Computed values

| crystal | symmetry | case | expt. | method | remark | net moment [μB/atom] |
|---|---|---|---|---|---|---|
| La₃YFe₄O₁₂ | Im3̄m | same cell size and shape as La₃YAl₄O₁₂ | - | PBEsol | - | 0.50 |
| Fe3CoNi3 | Cm | - | - | LDA | - | 1.54 |
| W₂Rh₃Co₃ | Amm2 | - | - | WC | - | 0.15 |
| HfTiV2S8 | Cmm2 | - | - | PBE | - | 0.16 |
| CoCrS2Br2 | - | sheet | - | PBEsol | - | 0.49 |
| Cr₃AuGe₆ | C2/m | - | - | PBE | - | 0.00 |
| EuCo₂Cd₃ | Cmcm | - | - | PBE+U | - | 0.82 |
| Li₂FeCuO₄ | I4̄m2 | uniaxial strain ∥ [001]: -1.5% | - | PBE+U | - | 0.67 |
| KLaCrO3 | C2 | - | - | BLYP | - | 0.00 |
| MnCoPd₃Ni₃ | P4̄m2 | under biaxial strain of +0.5% in the (001) plane | - | PBE | - | 1.07 |
| MnZnNi₄O₈ | F4̄3m | - | - | r2SCAN | - | 0.64 |
| Fe4CoNi3 | P4mm | - | - | PBEsol | - | 1.64 |
| Li3Co4NbO8 | C2/m | - | - | r2SCAN | - | 0.00 |
| full-Heusler MnNi₂Ge | - | - | - | r2SCAN | - | 1.09 |
| Sr₂TiFeO₆ | Fm3̄m | uniaxially strained by +3% along [110], zero transverse strain | - | r2SCAN | doubtful | 0.40 |
| MoVS4 | P-6m2 | +0.5% biaxial strain in the (0001) plane | - | r2SCAN | - | 0.16 |
| HfZrVS₆ | P3m1 | - | - | LDA | - | 0.11 |
| ZrMnSi | Pnma | spin-polarized, FM | - | PBEsol | - | 0.50 |
| RhCo₂ | P3̄m1 | under biaxial strain of +2% in the (0001) plane | - | WC | - | 1.14 |
| rhombohedral BiFeO₃ | R3c | (0001) in-plane biaxial strain of -2.25%, no out-of-plane cell relaxation | BiFeO3 (perovskite): saturation moment per atom 0.01 μB (in a saturating field, 5 K, weak ferromagnetism of canted antiferromagnet, epitaxial film, SQUID magnetometry) | PBE | - | 0.00 |
| LiLa₂RuO₆ | P2₁/c | (010) in-plane biaxial strain of -2.25%, no out-of-plane cell relaxation | - | vdW-DF2 | - | 0.30 |
| PdRuFe4 | Cmme | - | - | WC | - | 1.43 |
| CoGe | R3̄m | - | - | rSCAN | - | 0.27 |
| Mn₃PtAs | P4̄m2 | - | - | PBEsol | - | 0.00 |